MgO₁₀V₅ [P1] was studied in r2SCAN+U, where its bulk over shear modulus equals 1.96, its longitudinal sound speed equals 7.74 km/s, its transverse sound speed equals 4.27 km/s, its mean sound speed equals 4.75 km/s, its Debye temperature equals 638 K and its minimum lattice thermal conductivity equals 1.8 W/(m K).
Hf4SnGeN2 [P-6m2] was studied in r2SCAN, where its wavelength (dip in reflectance) equals 600 nm and its reflectance (dip in reflectance) equals 51 %.
Within r2SCAN, CNiSc [P4₂/mmc] is found to have an interband ε2 (3 eV) of 10 and an interband ε2 (5 eV) of 6.2.
Within r2SCAN, LiNb₃O₁₀Sr₂ [C2] is found to have an electron effective mass of 0.49 electron masses.
Within r2SCAN+rVV10, ClPbSe [C2/m] is found to have a field gradient Vzz (Pb) of 12.4 ×10²¹ V/m², a field gradient's asymmetry (Pb) of 0.43, a field gradient Vzz (Se) of 48.0 ×10²¹ V/m², a field gradient's asymmetry (Se) of 0.06, a field gradient Vzz (Cl) of 3.60 ×10²¹ V/m² and a field gradient's asymmetry (Cl) of 0.70.
C₁₀H₅BrO₃ [P1̄] was studied in r2SCAN+rVV10, where its distance to the next valence band equals 0.02 eV.
H₅K₃Ni [P4/mbm] was studied in r2SCAN shifted to the HSE06 gap, where its refractive index at long wavelengths equals 1.68, its electronic permittivity equals 2.82, its refractive index at 589 nm equals 1.72, its birefringence at long wavelengths equals 0.004, its birefringence at 589 nm equals 0.007 and its Abbe number equals 20.
Cr₂IO₈Pa [Cmmm] was studied in r2SCAN shifted to the HSE06 gap, where its refractive index at long wavelengths equals 2.46, its electronic permittivity equals 6.04, its refractive index at 589 nm equals 2.61, its birefringence at long wavelengths equals 0.219, its birefringence at 589 nm equals 0.295 and its Abbe number equals 11.